Computed values

We ran PBEsol on a two-dimensional (2D) nanosheet of MoWSe4 and found that its ionization energy is 5.03 eV.
We ran LDA on a two-dimensional (2D) nanosheet of ZnPbSe2 (both in-plane lattice constants changed by +4.5%) (remark: doubtful) and found that its ionization energy is 6.26 eV.
When a two-dimensional (2D) nanosheet of PtO2 (both in-plane lattice constants changed by +1.6%) is calculated with PW91, the ionization energy is 7.18 eV.
When a two-dimensional (2D) nanosheet of WSSe (both in-plane lattice constants changed by -1.6%) is calculated with r2SCAN (remark: doubtful), the ionization energy is 5.92 eV.
When a two-dimensional (2D) nanosheet of InSbSeTe2 is calculated with RPBE+D3 (remark: doubtful), the ionization energy is 4.83 eV.
We ran TPSS on a two-dimensional (2D) nanosheet of MoWS4 (+3% in-plane uniaxial strain perpendicular to the shortest lattice vector, other dimensions fixed) and found that its ionization energy is 5.81 eV.
When a two-dimensional (2D) nanosheet of Bi3SbTe6 (both in-plane lattice constants changed by -1.2%) is calculated with HSE06 (remark: doubtful: the step to a band edge, which was taken from another method's bands, may not hold here), the ionization energy is 5.37 eV.
When a sheet of SnBiSbTe4 is calculated with HSE03 (remark: doubtful), the ionization energy is 5.29 eV.
We ran PBE on a sheet of Zr2S2SeTe (+1.5% biaxial strain in its plane) and found that its ionization energy is 5.14 eV.
We ran r2SCAN on a sheet of ZrTiP2Cl2 (remark: doubtful) and found that its ionization energy is 5.72 eV.
We ran PBE+rVV10L on a two-dimensional (2D) nanosheet of GaIn5Se6 (remark: doubtful) and found that its ionization energy is 5.91 eV.
We ran PBEsol on a sheet of Sb2SeTe2 (-1.5% uniaxial strain along a shortest lattice vector) (remark: doubtful) and found that its ionization energy is 4.87 eV.
We ran PBE on a sheet of Sn4SSe7 (remark: doubtful) and found that its ionization energy is 6.08 eV.
When a two-dimensional (2D) nanosheet of GaSe (both in-plane lattice constants changed by -1.2%) is calculated with r2SCAN, the ionization energy is 6.10 eV.
We ran PBEsol on a two-dimensional (2D) nanosheet of MoWO6 (both in-plane lattice constants changed by +1.6%) (remark: doubtful) and found that its ionization energy is 8.25 eV.
When a two-dimensional (2D) nanosheet of GeBiSbTe4 is calculated with AM05 (remark: doubtful), the ionization energy is 5.06 eV.